{"formula": "Ga2Mn2Si", "sg": "#164", "case": "biaxial ε∥ = -3%, (0001) plane", "xc": "DFT-PBEsol", "N(E) within ~0.2 eV of EF [states/eV per atom]": 0.657, "spin polarization around the Fermi energy [%]": 15.36, "maximum atom-resolved spin moment [μB]": 1.644, "MAE per atom (> 0 for easy axis) [meV atom⁻¹]": 0.140, "magnetocrystalline anisotropy constant K (K > 0 for an easy axis) [MJ/m³]": 1.710, "orbital magnetic moment μL of the most magnetic species [μB]": 0.025}
{"formula": "NaNCO", "sg": "#63", "case": "at the lattice parameters of AgNCO", "xc": "DD-r2SCANH+SOC", "computed energy gap [eV]": 8.90}